Within r²SCAN, an O atom (bonded to 4 In; 3.14 Å from the defect) at an O vacancy holding two H (charge 0; as two H on metals; the missing O was bonded to 4 In; nearest metals In at 2.1 Å, In at 2.2 Å, In at 2.4 Å, In at 2.9 Å and In at 3.9 Å) in In$_{2}$O$_{3}$ in the amorphous phase (remark: not checked against measurements; a learned potential made the glass; with the core hole its sign may differ) is found to have an O 1s binding energy shift in the initial-state approximation, relative to the O mean in the pristine film of 0.19 eV and an initial-state chemical shift of the O 1s XPS binding energy from the same atom's defect-free value of -0.01 eV.
Within PBE0-D3(BJ)//ωB97X-D3(BJ), gaseous CuCl(NCMe) (name: (acetonitrile)chlorocopper) (remark: not checked against measurements) is found to have a VDE of the rearranged anion of 2.62 eV.
Al on Si's site next to Ge on Si's site in α-quartz SiO2 in P3221 (net spin 2 μB at charge +1 and 1 μB at charge 0, in a metastable form at charge +1) was studied in DD-r2SCAN (remark: the pair isn't bound at some charges; such values missed their lab check), where its vertical emission energy for radiative electron capture at charge state +1 equals 7.16 eV, its E$_{opt}$ (vertical), electron photoionization to the conduction band from charge 0 equals 10.34 eV, its vertical photoluminescence energy for hole capture at charge 0 equals 0.24 eV and its E$_{abs}$ for hole photoemission to the valence band from q = +1 (vertical) equals 3.42 eV.
Within HISS, an As dangling bond backed by one each of As, Ga and In, with a NH$_{2}$ group added, near the interface of Al$_{2}$O$_{3}$ on As-terminated In$_{0.5}$Ga$_{0.5}$As(001) (within In$_{0.5}$Ga$_{0.5}$As at 1.3 Å from interface 2, formed by Al$_{2}$O$_{3}$ and the lower In$_{0.5}$Ga$_{0.5}$As(001) surface terminated by arsenic) (remark: one site in one model; a lower structure may be missing; the passivant also bonds to other atoms; the defect moves or rebonds away from this site; its depth differs with its charge; the same calculation in HSE06 missed its lab check) is found to have an ε(0/-2) − E$_{VBM}$, In$_{0.5}$Ga$_{0.5}$As of 0.84 eV.
Within HISS, the hydrogen interstitial (H_i) in the vicinity of the interface between HfO$_{2}$/SiO$_{2}$ and Si$_{0.5}$Ge$_{0.5}$(001) coherently strained to silicon (1.3 Å into the amorphous SiO2 from interface 1, the upper (001) face of Si0.5Ge0.5 against SiO2, bonded to 1 Si at charge +1, bonded to 1 Si at charge -1, Fermi level at the VBM of Si0.5Ge0.5, against H2 molecules) (remark: one site in one model; its rebonding leaves an atom further out short of a bond; not checked against measurements) is found to have a formation energy (q = 0) of 1.01 eV.
Re on a lattice site in cubic diamond (carbon) (μ$_{tot}$(q = +1) = 2 μB, μ$_{tot}$(q = 0) = 1 μB) was studied in HSE, where its offset ΔQ of the potential energy curve minima for charge states +1 and 0 equals 0.19 amu^½ Å and its ΔR$_{max}$ between charge states +1 and 0 equals 0.01 Å.
Within HSE, substitutional C on the B site complexed with substitutional S on the N site in cubic boron nitride (charge +1, spin 1/2, about C3v symmetry, nucleus: N with 4 B at 1.54 to 1.56 Å, 3.68 Å from the atom with the most spin, mean of 3 alike) is found to have a site-projected net spin of p character (PAW sphere) of 0.003 electrons.
A Ga atom (bonded to 4 O; 3.55 Å from the defect) at an O vacancy (charge +2; the missing O was bonded to 1 In and 2 Ga; nearest metals Ga at 2.2 Å, Ga at 2.3 Å, In at 2.5 Å, Ga at 2.8 Å and Ga at 3.6 Å) in amorphous In-Ga oxide (In:Ga = 1:1) was studied in r²SCAN (remark: such values missed their lab check; a learned potential made the glass), where its ⁷¹Ga NMR quadrupolar coupling parameter C_Q equals 14.4 MHz and its quadrupolar asymmetry parameter η$_{Q}$ equals 0.68.
The reaction Zr* + F* + H2(g) → ZrH* + HF(g) at the added Zr atom (originally bonded to 6 F) on β-ZrF$_{4}$(100) with one ZrF$_{4}$ adunit (surface unit cell of 1.54 nm²) was studied in rev-vdW-DF2//r2SCAN+rVV10 (remark: not checked against measurements), where its ligand uptake energy (negative = exothermic) equals 2.14 eV.
Within ωB97X-D3(BJ), the transition state of the gas-phase abstraction Sc(N(CH3)2)3 + NH2 → Sc(CH3NCH2)(N(CH3)2)2 + NH3 (S = 1/2 pathway) is found to have a magnitude of the imaginary wavenumber of 1060 cm^-1, a Sc–N distance for the extra bond between the two reactants of 2.18 Å, a Mayer bond index of the additional Sc–N bond joining the two reactants of 0.63, a Hirshfeld charge of the first reactant fragment of 0.14 e and a fragment spin population of reactant 1 of 0.89.
the vapor-phase exchange reaction [Sb(N(CH$_{3}$)$_{2}$)3] + Si$_{2}$H$_{6}$ → [SbH(N(CH$_{3}$)$_{2}$)2] + CH$_{3}$N(CH$_{3}$)SiH$_{2}$SiH$_{3}$ was studied in ωB97X-D3(BJ), where its r(Sb–N) of the reacting bond in the first reactant equals 2.01 Å, its Mayer bond order in reactant 1 of the Sb–N bond involved in the reaction equals 0.89, its Hirshfeld charge of Sb in the first reactant equals 0.45 e, its internuclear distance of the reacting Si–H bond in the second reactant equals 1.49 Å, its Si-H Mayer BO (reacting bond, reactant 2) equals 0.95 and its Hirshfeld stockholder charge on the Si atom where the second reactant reacts equals 0.2 e.
Within PBEsol at r2SCAN's lattice, C on O's site next to Si on Hf's site in HfZrO4 in Pc (polar orthorhombic phase, Hf and Zr in alternate (001) planes, charge -2, at a 4-fold site of O, C1 symmetry, local vibrational mode: the highest of 3) (remark: its lab check passed, but had no case like this; the structure may be metastable in r2SCAN) is found to have a harm. freq. of 878 cm^-1.
Within r2SCAN+rVV10//rev-vdW-DF2, SiCl$_{3}$CH$_{3}$ adsorbed on the Co/Si-terminated CoSi$_{2}$(110) surface (remark: the same calculation in rev-vdW-DF2 missed its lab check on binding energies) is found to have a harmonic free energy of adsorption at 10 Pa and 200 °C of 0.68 eV, a harmonic free energy of adsorption at 10 Pa and 300 °C of 0.92 eV and a harmonic free energy of adsorption at 10 Pa and 400 °C of 1.16 eV.
the SiI$_{3}$N(CH$_{3}$)$_{2}$* → SiI$_{2}$N(CH$_{3}$)$_{2}$* + I* step on ZrSi$_{2}$(021) with Si termination and axes c < a < b was studied in r2SCAN+rVV10//rev-vdW-DF2 (remark: the same calculation in rev-vdW-DF2 missed its lab check), where its transition-state energy relative to the adsorbed reactant equals 0.11 eV and its transition-state level on the energy profile, with the gas-phase reactant as zero equals -0.88 eV.
Within ωB97M-V//ωB97X-D3(BJ), gaseous La(OEt)3 (name: triethoxolanthanum) is found to have a cation relaxation energy (E$_{relaxed}$ − E$_{neutral}$ geometry) of -0.92 eV and an energy change on structural relaxation of the anion after vertical electron attachment of -0.03 eV.
Within optB88-vdW//rev-vdW-DF2, the decomposition of surface-bound Ir(CH$_{2}$CHCH$_{2}$)$_{3}$ to surface-bound Ir(CH$_{2}$CHCH$_{2}$)$_{2}$(CH$_{2}$CHCH) and H on Ir(211) with 7.7 coadsorbed O atoms per nm² (1.82 nm² surface supercell) (remark: the same calculation in rev-vdW-DF2 missed its lab check on clean surfaces' barriers; it binds differently on the clean surface) is found to have a TS energy shift, covered minus clean surface, gas-referenced of 3.85 eV.
a single In adatom on Si(111), with one Cl on each top Si atom was studied in r2SCAN+rVV10 (remark: may depend on the cell and k-mesh), where its minimum adatom–Cl distance in the ground-state adsorption geometry equals 2.85 Å, its height above the topmost atom of the clean surface at the most stable adsorption site equals 1.65 Å and its magnitude of the Hirshfeld atomic spin population N↑ − N↓ of the adatom at the minimum-energy site equals 0.00 μB.
Substitutional O on the C site at the Si-core 90° Shockley partial in cubic SiC (silicon carbide) in #216 (Burgers vector 1/6⟨112⟩, line along ⟨110⟩, glide plane (111), core structure: glide set, with the double-period reconstruction, one defect per 12.3 Å of line) was studied in r²SCAN (remark: not checked against measurements), where its Fermi level above the bulk VBM at which the defect at the core changes between charge states +2 and +1 equals 1.15 eV, its Fermi level above the bulk VBM at which the defect at the core changes between charge states +1 and 0 equals 1.24 eV, its +2/+1 charge-state transition energy in the bulk crystal, away from the dislocation, referenced to the bulk valence band edge equals 1.43 eV and its +1/0 charge-state transition energy in the bulk crystal, away from the dislocation, referenced to the bulk valence band edge equals 1.69 eV.
O interstitial in amorphous In-Zn-O (In:Zn = 5:1) (site where the defect resides as a peroxide in charge state 0, first O coordinated by Zn (2.02 Å), Zn (2.04 Å), In (2.26 Å), second O by In (2.14 Å), In (2.15 Å)) was studied in r²SCAN (remark: a learned potential made the glass; not checked against measurements, and a related check on crystals missed; a single hole may be bound too weakly; one site in one model; includes a lasting rearrangement of the glass; in a larger cell the conduction band may take its electrons), where its (2−/−) CTL below the CBM equals -0.02 eV and its (2−/−) CTL above the VBM equals 0.89 eV.
interstitial H near the interface of amorphous Al2O3 on amorphous Si3N4 (2.3 Å into the amorphous Si3N4 from interface 2, bonded to 1 N at charge +1, bonded to 1 Al + 1 Si at charge -1, Fermi level at the VBM of amorphous Si3N4, against H2 molecules) was studied in HISS (remark: one site in one model; the H stays a proton, with its electrons on the stack's own atoms; not checked against measurements), where its formation energy (q = 0) equals 1.90 eV.
an α-In$_{2}$Se$_{3}$-type Al$_{2}$S$_{2}$Se monolayer ordered S-Al-S-Al-Se upward (relaxed from a polar starting structure with the fourfold-coordinated metal at the bottom and the sixfold-coordinated one on top) was studied in r²SCAN (remark: not checked against measurements), where its valence-band maximum (VBM) vs. vacuum above the slab equals -6.640 eV and its CBM energy referenced to the top-surface vacuum level equals -5.083 eV.
A surface Hf atom (bonded to 4 O and 2 F, and to O of the adsorbate; 1.0 Å below the adsorbate-free surface's top heavy atom) beside reacted hexafluoroacetylacetone (enol) (split into C5HF6O2 (on Hf) and H (on O)) on fluorinated m-HfO$_{2}$(001) with 7.6 bridging F/nm² (areal coverage of 0.95 per square nanometer) was studied in HSE06 ΔSCF on r2SCAN+rVV10 geometries (remark: its lab check passed, but had no case like this; one of several forms of this termination; the surface is metastable, as it has a lower form; other products may be lower; less sure for a transition metal in a compound), where its E$_{B}$(Hf 4f7/2) − E$_{B}$(substrate Hf 4f7/2) equals 0.12 eV.
Within r2SCAN+rVV10, the etch step CF4(g) → CF3 (on 1 Ag) + F (on 3 Ag) (CF4 breaking its C-F bond) on Ag (111) surface, no adsorbates (surface unit cell of 1.15 nm²) is found to have a Bader charge of the reacting Ag at the TS of 0.13 e, a Bader charge of the reacting C at the TS of 2.15 e and a Bader charge of the reacting F at the TS of -0.67 e.
Within PBEsol on HSE06 geometries, substitutional Y on the Al site complexed with a N self-interstitial in wurtzite aluminum nitride (charge 0, spin 1/2, about Cs symmetry, nucleus: Al with 4 N at 1.90 to 1.92 Å, 2.96 Å from the atom with the most spin) (remark: the isotropic part lacks core polarization) is found to have an isotropic ²⁷Al HFCC of -2.72 MHz and a ²⁷Al dipolar hyperfine coupling b (A$_{∥}$ = a$_{iso}$ + 2b) of 0.39 MHz.
Substitutional Co on the Zn site in rhombohedral ZnInGaO$_{4}$ (indium gallium zinc oxide) in #160 (ordered supercell, charge state 0, 3 unpaired spins, 1E+20 defects/cc, isotropic average) was studied in r2SCAN + T-matrix and Boltzmann transport (remark: this method missed its lab check; leaves out scattering by the defect's spin or reorientation; the real, disordered material conducts heat much less well; probably a little high, from the phonon mesh), where its suppression of the phonon thermal conductivity at 300 K equals 0.93 % and its thermal resistivity increment ΔW (300 K) equals 0.39 m K/kW.
Within r2SCAN on r2SCAN+rVV10 geometries, a C atom (in C7H12HfNO; bonded to H, 2 C and Hf; one of 5 alike) of the adsorbed product of the step O-Hf(C5H5)(NMe2)2* + H2O → O-Hf(C5H5)(NMe2)(OH)* + HNMe2 (earlier: HfCp(NMe2)3 binds at O-H and loses NMe2 as HNMe2) on hydroxylated hexagonal La2O3(0001), with 10.0 OH per nm² (coverage 0.83 per nm²) (remark: one of several forms of this termination; the surface is metastable, as it has a lower form; the product may have lower forms) is found to have a ground-state q$_{Bader}$(C) of -0.24 e and a range of initial-state C 1s core-level shifts among like atoms (max − min) of 0.11 eV.
Pt(CH3)2(CO)2 adsorbed on Si-terminated PtSi(011) (axes b < a < c) precovered with 3.8 N(CH3)2 per nm² (1.58 nm² surface supercell) was studied in r2SCAN+rVV10//rev-vdW-DF2 (remark: the same calculation in rev-vdW-DF2 missed its lab check on clean surfaces; it may split as it lands), where its ΔΔE_ads vs. clean surface (positive = weaker binding) equals 0.44 eV.
A C atom (bonded to 2 O and C, and to W of the surface) of intact adsorbed CF3COOH on bare W(110) (coverage 0.88 per nm²) was studied in RPBE ΔSCF on r2SCAN+rVV10 geometries (remark: its lab check passed, but had no case like this), where its BE(C 1s) relative to the Fermi edge with single-line experimental calibration equals 286.80 eV.
a slab model of the orthorhombic Pca21 ZrO$_{2}$ (001) surface (free-standing, 6 cation layers) (polar axis along c, under +1.5% biaxial strain, 1 OH⁻ adsorbed on the positive surface and 1 H⁺ on the negative surface per 27 Å² cell) was studied in r2SCAN+rVV10 (remark: not checked against measurements; rough, as the bare film leaves this phase), where its energy of reaction of the pristine film with H$_{2}$O, per charge pair formed on its faces (negative if exothermic) equals -1.173 eV.
Within RPBE, Nb at the Σ7 (0001) twist grain boundary in hcp Ru (one solute atom per 1.33 nm²) (remark: the same calculation in r2SCAN missed its lab check) is found to have an E$_{seg}$,min (from a bulk Ru substitutional site, negative if bound) of -0.31 eV.
aqueous-phase scission of the indium–arsenic bond in In(OH)$_{2}$(H$_{2}$O)-AsH$_{2}$ (a molecular model for InAs) by the OH⁻ ion (1 M etchant, +6 explicit H2O, hydrolytic cleavage) was studied in ωB97M-V/SMD//B3LYP-D4 (remark: this method missed its lab check; the change with temperature is unreliable; the metal has fewer neighbors than in many solids, so may react far more easily than its film; the metal may hold too few waters; ωB97M-V's barriers on metals are below measured ones), where its Gibbs energy of activation at 80 °C taken as the largest increase from the reactants or any preceding minimum equals 103.2 kJ mol⁻¹ and its log10(k$_{Eyring}$/s⁻¹) per bond at 80 °C with 1 mol/L etchant equals -2.4.
Within r2SCAN ΔSCF, a Ga atom (with a share of the trapped electrons; neighbours O at 1.88, 1.91, 2.03 and 2.16 Å; nearest metal Ga at 2.44 Å; 1.58 Å from the defect) at an O vacancy (charge 0; the missing O was bonded to 1 In and 2 Ga; nearest metals Ga at 1.6 Å, Ga at 1.8 Å, In at 2.5 Å, Ga at 3.0 Å and Zn at 3.2 Å) in amorphous InGaZnO_x (In/Ga/Zn molar ratio 1/3/2) (remark: not checked against measurements; a learned potential made the glass) is found to have a ΔE$_{B}$(Ga 2p) with respect to the pristine-film Ga average of -0.29 eV.